{"formula": "gaseous SnH3(NiPr2)", "case": "name: (diisopropylamido)trihydridotin", "xc": "binary-encounter-Bethe (BEB) theory on Hartree-Fock orbitals with an ωB97M-V threshold", "remark": "not checked against measurements", "ionization rate constant Kiz for Maxwellian electrons at Te = 2 eV [m³/s]": 7.1e-16, "ionization rate constant Kiz for Maxwellian electrons at Te = 3 eV [m³/s]": 4.9e-15, "ionization rate constant Kiz for Maxwellian electrons at Te = 5 eV [m³/s]": 3e-14, "ionization rate constant Kiz for Maxwellian electrons at Te = 10 eV [m³/s]": 1.6e-13}
{"formula": "intermetallic Al3Sc", "sg": "Pm-3m", "case": "chlorine at an interstitial site (Cl_i), under 1 bar of Cl2, if no compound forms", "xc": "RPBE on rescaled r2SCAN geometries", "remark": "not checked against measurements", "log10 of the chlorine solubility (atoms per host atom) at 100 °C": -49.8, "log10 of the chlorine solubility (atoms per host atom) at 400 °C": -29.1, "log10 of the chlorine solubility (atoms per host atom) at 800 °C": -19.5}
{"formula": "4H-CSi", "sg": "P63mc", "case": "vacancy-fluorine pair (V_Si–F_i), 4H polytype, charge 0, spin 3/2, on the hexagonal site of Si, about Cs symmetry, nucleus: Si with 4 C at 1.84 to 1.89 Å, 1.84 Å from the atom with the most spin, mean of 5 alike", "xc": "HSE06", "remark": "a state with opposed spins is lower; not HSE06's ground state; the isotropic part lacks core polarization", "²⁹Si isotropic hf coupling (Axx + Ayy + Azz)/3 [MHz]": 11.4, "²⁹Si anisotropic HFCC A_aniso (A∥ = A_iso + 2A_aniso) [MHz]": 0.15}
{"formula": "LuNi2Ge2", "sg": "I4/mmm", "case": "r2SCAN structure", "xc": "PBEsol", "specific Sharvin conductance, (001) plane [×10¹⁵ S/m²]": 0.786, "specific Sharvin conductance, (100) plane [×10¹⁵ S/m²]": 0.643, "specific Sharvin conductance, (110) plane [×10¹⁵ S/m²]": 0.623, "specific Sharvin conductance, (101) plane [×10¹⁵ S/m²]": 0.689, "specific Sharvin conductance, (111) plane [×10¹⁵ S/m²]": 0.651}
{"formula": "gas-phase dissociative electron attachment e⁻ + FeCp(CO)2 → FeCp(CO)⁻ + CO", "xc": "ωB97M-V//ωB97X-D3(BJ)", "remark": "not checked against measurements; spin-contaminated", "thermochemical reaction threshold ΔE(0 K) [eV]": 0.62}
{"formula": "β-N4Si3", "case": "boron-hydrogen pair (B_Si–H_i), net spin 1 μB at charge -1 and 0 μB at charge -2, in a metastable form at charge -2", "xc": "r²SCAN", "remark": "one charge is never the lowest (negative U); it has rearranged away from the named sites; the pair isn't bound at some charges", "configuration-coordinate difference ΔQ between the q = -1 and q = -2 equilibrium geometries [amu^½ Å]": 2.95, "largest atomic displacement between the -1 and -2 charge states [Å]": 0.85}
{"formula": "OH on CH2CHCH2-precovered Rh(111) (3.0 CH2CHCH2/nm²)", "case": "1.01 nm² cell", "xc": "r2SCAN+rVV10//rev-vdW-DF2", "remark": "the same calculation in rev-vdW-DF2 missed its lab check on clean surfaces; the slab's lower magnetic state isn't used", "formation energy with H2O(g) and H2(g) as reference states [eV]": -0.10, "adsorption energy difference from the bare surface (positive if weaker) [eV]": 0.08}
{"formula": "Σ43 (335)[1-10] symmetric tilt grain boundary in bcc W", "xc": "PBEsol", "remark": "the same calculation in r2SCAN missed its lab check", "grain-boundary energy, γGB [J/m²]": 2.031}
{"formula": "OH-covered monoclinic HfO2(-111) (2.3 terminal OH nm⁻², 2.3 bridging OH nm⁻²)", "case": "band of the bend of OH bonded to two Hf (the higher in wavenumber of 2 such; 2 modes per cell) at the reacting site before the step OH* + EtSH → SEt* + H2O, 1.3 nm² cell", "xc": "r2SCAN+rVV10", "remark": "such values missed their lab check in r2SCAN+rVV10", "harmonic vibrational frequency (intensity-weighted average) [cm^-1]": 1084, "ω_harm (D in place of H) [cm^-1]": 786}
{"formula": "Ta", "sg": "Im-3m", "case": "suspended (110)-oriented film, 1.17 nm in thickness,, 5 atomic layers, with 6.5 Cl atoms/nm² adsorbed in an ordered layer on the top face, 300 K, current along [001]", "xc": "PBEsol + non-self-consistent spin-orbit coupling on rescaled r2SCAN geometries", "remark": "not checked against measurements", "ballistic conductance per unit width for a Fermi level shift of -0.2 eV [G₀/nm]": 22.5, "ballistic conductance per unit width for a Fermi level shift of -0.1 eV [G₀/nm]": 22.3, "ballistic conductance per unit width for a Fermi level shift of +0.1 eV [G₀/nm]": 20.5, "ballistic conductance per unit width for a Fermi level shift of +0.2 eV [G₀/nm]": 19.2}
{"formula": "a-ZrO2", "case": "reaction Zr-O + NH3 → Zr-NH2 + H-O of one molecule with one Zr-O bond, at one 2.03 Å bond picked for a low transition state, with the attacked Zr bonded to 7 O, and the leaving O to 3 Zr at angles of 106° and 110° to the bond", "xc": "r2SCAN on r2SCAN+rVV10 geometries", "remark": "the same calculation in r2SCAN+rVV10 missed its lab check on reaction energies; a learned potential made the glass; other bonds change too; the search is unsure in glasses with a metal; the attacked bond doesn't fully break", "ΔE_rxn (vs. free molecule + empty glass, negative = favourable) [eV]": 0.28}
{"formula": "low quartz (O2Si)", "case": "substitutional osmium on the silicon site (Os_Si), net spin 2 μB at charge -2 and 3 μB at charge -3", "xc": "HSE06", "remark": "an unsure charge correction", "configuration-coordinate difference ΔQ between the q = -2 and q = -3 equilibrium geometries [amu^½ Å]": 4.01, "largest atomic displacement between the -2 and -3 charge states [Å]": 0.35}
{"formula": "O vacancy in the interfacial region of orthorhombic Hf0.5Zr0.5O2(100) on amorphous SiO2", "case": "5.7 Å into the orthorhombic Hf0.5Zr0.5O2 from interface 2, at a site bonded to 2 Hf + 1 Zr, Fermi level at the VBM of orthorhombic Hf0.5Zr0.5O2, against O2 molecules", "xc": "HISS", "remark": "one site in one model; the defect moves or rebonds away from this site; not checked against measurements", "defect formation energy E_f for q = +2 [eV]": -3.73}
{"formula": "aqueous [Au(NH3)2]⁺", "case": "linear, singlet", "xc": "B3LYP-D4/C-PCM with no outer waters", "internuclear distance between the most positively charged H and the N bonded to it [Å]": 1.025, "zero-point energy (ZPE) [kJ/mol]": 204.3, "harmonic νs(Au–L) [cm^-1]": 488, "Au coordination number": 2}
{"formula": "vanadium silicide VSi2", "sg": "P6222", "case": "(10-11) surface, outer planes as cut: VSi/V/VSi/Si at depths of 0.0/0.6/1.1/1.7 Å", "xc": "optB88-vdW//rev-vdW-DF2", "remark": "not checked against measurements", "surface energy per unit area (at mid-range chemical potentials) [J/m²]": 2.60}
{"formula": "tetragonal PbTiO3, 180° DW, (110) wall plane, V_Pb at the wall", "case": "with a and b clamped to SrTiO3, charge -2, defect at (0, 0, 0) of the non-polar parent's cell, one defect per 91 Å² of wall", "xc": "HSE06 on r2SCAN+rVV10 geometries", "remark": "not checked against measurements; uncorrected for its images' field, which can attract the wall", "Eb to the domain wall (positive if attractive) [eV]": 0.117, "absolute energy difference between the two domains [eV]": 0.001}
{"formula": "gas-phase reaction CH2CCHCCH → CH2CCCCH + H", "xc": "RPBE//PBE0-D3(BJ)", "molar reaction enthalpy at 298 K [kJ/mol]": 307.0}
{"formula": "atomic H adlayer on the Sc/Si-terminated ScSi(010) surface (c < a < b)", "case": "1.16 nm² cell", "xc": "rev-vdW-DF2", "work function of the adsorbate-covered surface at 13.8 per nm² [eV]": 4.62, "Bader net charge per adsorbed species (mean) at 13.8/nm² [e]": -0.61, "work function of the adsorbate-covered surface at 16.3 per nm² [eV]": 4.66, "Bader net charge per adsorbed species (mean) at 16.3/nm² [e]": -0.63, "work function of the adsorbate-covered surface at 20.6 per nm² [eV]": 4.71, "Bader net charge per adsorbed species (mean) at 20.6/nm² [e]": -0.63}
{"formula": "the aqueous cleavage of the Si-Si bond of Si(OH)2-Si on an edge of a ten-atom cage cut from silicon and capped with H, as on a (100) face (a cluster model of silicon) by HF", "case": "3 further explicit waters, etchant at 1 mol/L, associative path", "xc": "ωB97M-V/C-PCM//B3LYP-D4", "remark": "this method missed its lab check; the vibrations don't confirm a saddle", "ΔG(TS2, Si–Si cleavage) vs. separated reactants at 25 °C [kJ/mol]": 71.0}
{"formula": "amorphous GaZnO_x (Ga/Zn = 1/2)", "case": "Zn atom (neighbours O at 1.92, 1.97, 1.99 and 2.14 Å; nearest metal Ga at 3.00 Å; 4.4 Å from the defect) at an O vacancy (charge +1; the missing O was bonded to 4 Zn; nearest metals Zn at 1.7 Å, Zn at 1.7 Å, Zn at 2.2 Å, Zn at 3.2 Å and Zn at 3.3 Å)", "xc": "r²SCAN", "remark": "not checked against measurements; a learned potential made the glass; the structure isn't a minimum in HSE06; the isotropic part lacks core polarization; this form is never the stable one in HSE06", "isotropic HFCC of ⁶⁷Zn [MHz]": 11.1, "principal ⁶⁷Zn hyperfine coupling constant of smallest magnitude [MHz]": 10.1, "intermediate-magnitude principal component of the zinc-67 hyperfine interaction [MHz]": 10.3, "largest-magnitude principal component of the zinc-67 hyperfine interaction [MHz]": 12.8}
{"formula": "CF3⁻ formation from gaseous CF3NO by electron-induced dipolar dissociation with loss of NO⁺", "case": "parent molecule: trifluoronitrosomethane", "xc": "ωB97M-V//ωB97X-D3(BJ)", "remark": "not checked against measurements", "thermochemical reaction threshold ΔE(0 K) [eV]": 9.25}
{"formula": "F substituting for one Ti atom 1.0 Å beneath the Si-terminated (021) surface of C49-TiSi2", "case": "axes a < c < b, F relaxes off the site", "xc": "rev-vdW-DF2", "remark": "the real surface would probably be partly covered by its own adatoms; metastable, as the impurity lies over 1 eV lower away from the site", "height of F relative to the top atomic plane of the clean surface [Å]": -0.32, "off-center displacement of F [Å]": 1.46, "nearest F–Si separation [Å]": 1.73, "F Bader charge [e]": -0.90, "maximum host-atom displacement [Å]": 1.05}
{"formula": "elementary step TiI4* + AlH3* → AlH3I* + TiI3* on Al-terminated Al3Ti(110)", "xc": "rev-vdW-DF2", "remark": "this method puts whole depositions too far uphill", "ΔrE for separately adsorbed species [eV]": -0.13}
{"formula": "O vacancy with 2 Al in place of 2 Hf beside it near the interface of monoclinic HfO2(001) on amorphous SiO2", "case": "0.7 Å into the monoclinic HfO2 from interface 1", "xc": "HSE06", "remark": "one site in one model; a hybrid's energy for a metal is a doubtful reference; not checked against measurements", "passivation reaction energy (negative if exothermic) exchanging atoms with fcc Al and hcp Hf (Fermi level at mid-gap of monoclinic HfO2) [eV]": 3.76}
{"formula": "reaction 2 NiCp2(g) + Si3H8(g) → Ni2Si(s) + 2 cyclo[CH(SiH3)CHCHCHCH](g) + 2 CpH(g)", "xc": "ωB97M-V with measured sublimation enthalpies and rev-vdW-DF2's formation energy of the solid", "remark": "this method missed its lab check", "reaction enthalpy at 298 K [eV]": -3.72}
{"formula": "amorphous InGaZnO4", "case": "O atom (bonded to 1 In and 2 Ga; 2.62 Å from the defect) at interstitial H (charge +1; as a hydroxyl; nearest metals In at 2.4 Å, In at 2.6 Å, Ga at 2.9 Å, In at 3.0 Å and Ga at 3.1 Å)", "xc": "LAK on r2SCAN geometries", "remark": "such values missed their lab check; a learned potential made the glass; the sign means little, as η is near 1", "oxygen-17 quadrupolar coupling C_Q [MHz]": -4.14}
{"formula": "bare Cu(111)", "case": "O atom (bonded to H and C, and to Cu of the surface; donating an H bond to O) of intact adsorbed hexafluoroacetylacetone (enol), coverage 1.14 per nm²", "xc": "r2SCAN ΔSCF on r2SCAN+rVV10 geometries", "remark": "not checked against measurements", "core-level O 1s binding-energy shift (relative to O bonded to H and C in gaseous Hhfac, after adding the adsorbate-free surface's work function) [eV]": -3.26, "initial-state part of the O 1s shift (relative to O bonded to H and C in gaseous Hhfac, after adding the adsorbate-free surface's work function) [eV]": -0.58, "final-state (screening) part of the O 1s shift (relative to O bonded to H and C in gaseous Hhfac, after adding the adsorbate-free surface's work function) [eV]": -2.68}
{"formula": "Si0.5Ge0.5(100)-2×1 with 1 ML of H (one on every dimer atom)", "case": "O atom (in Cl2HMoO; bonded to Mo) of reacted MoO2Cl2 (split into Cl2HMoO (with H from the slab, on Ge) and O (on Si)), coverage 0.82 per nm²", "xc": "PBEsol ΔSCF on r2SCAN+rVV10 geometries", "remark": "its lab check passed, but had no case like this; one random arrangement of the alloy; other products may be lower; less sure, as electrons probably drifted into a level that the hole pulls down", "O 1s BE (vs. E_vac of the adsorbate-free surface, one-point calibration to experiment) [eV]": 536.12}
{"formula": "amorphous In-Ga-Zn-O (In:Ga:Zn = 1:1:2)", "case": "O atom (bonded to 1 In, 1 Ga and 2 Zn; 3.11 Å from the defect) at interstitial H (charge -1; as a hydroxyl; nearest metals Zn at 2.3 Å, Zn at 2.3 Å, Ga at 2.5 Å, Ga at 2.8 Å and In at 3.0 Å)", "xc": "r²SCAN", "remark": "such values missed their lab check; a learned potential made the glass; metals trap two of the electrons, and in HSE06 such forms are almost never as stable as charge +1", "oxygen-17 quadrupolar coupling C_Q [MHz]": 4.28, "electric-field-gradient (EFG) asymmetry η": 0.81}
{"formula": "bare Ru(0001)", "case": "reaction MoOF4 → MoOF3* + F*, 1.01 nm² cell", "xc": "rev-vdW-DF2//r2SCAN+rVV10", "remark": "r2SCAN+rVV10 missed its lab check on barriers; a higher saddle may lie on the way", "ETS relative to the separated reactants [eV]": -1.67}
{"formula": "AlBr2Cl adsorbed on the Al-terminated (110) surface of γ-TiAl", "xc": "detailed balance with unit sticking on rev-vdW-DF2", "remark": "this method missed its lab check on binding energies", "log10 of the rate constant for desorption in s⁻¹ at 200 °C": -4.4, "log10 of the rate constant for desorption in s⁻¹ at 300 °C": -0.7, "log10 of the rate constant for desorption in s⁻¹ at 400 °C": 1.9}
{"formula": "the gas-phase dissociative electron attachment e⁻ + Se(CF3)2 → Se(CF3) + CF3⁻", "xc": "B2GP-PLYP-D3(BJ)//ωB97X-D3(BJ)", "remark": "not checked against measurements", "thermochemical reaction threshold ΔE(0 K) [eV]": 0.93}